Computed values

Crystal & Symmetry & System & Theory & Substitution energy [eV] \\
\hline
Lu₂IrAgBi₂ & R3m & Ru at the Ir position, 1 in 4 & GGA-PBE & 0.91 \\